{"compound": "a-InGaZnO4", "system": "O atom (bonded to 2 In, 1 Ga and 1 Zn; 3.84 Å from the defect) at interstitial H (charge +1; as a hydroxyl; nearest metals Ga at 2.4 Å, Zn at 2.5 Å, In at 2.7 Å, Ga at 2.8 Å and In at 3.1 Å)", "method": "HSE06 on r2SCAN geometries", "remark": "such values missed their lab check; a learned potential made the glass", "C_Q(¹⁷O) [MHz]": -3.51}
{"compound": "gas-phase bond fission of GaHI yielding GaH + I", "method": "PBE0-D3(BJ)//ωB97X-D3(BJ)", "remark": "not checked against measurements", "bond dissociation energy at 0 K [eV]": 1.86}